Calculated properties

L12 scandium trialuminide (No. 221), Cr replacing Al
functional: r²SCAN
remark: not checked against measurements
strain sensitivity of the defect formation energy under [100] uniaxial tensile stress, signed maximum over orientations: -8 meV/%

fluorite-type cobalt disilicide, Cr replacing Co
functional: PBEsol
remark: not checked against measurements
strain sensitivity of the defect formation energy under [100] uniaxial tensile stress, signed maximum over orientations: 52 meV/%